{"compound": "gaseous HfCp2(OH)2⁻", "system": "doublet, anion of: bis(cyclopentadienyl)dihydroxohafnium", "method": "ωB97X-D3(BJ)", "remark": "more diffuse functions might bind the anion more; the ion is at best metastable", "highest hydroxo-ligand spin population (Hirshfeld)": 0.04}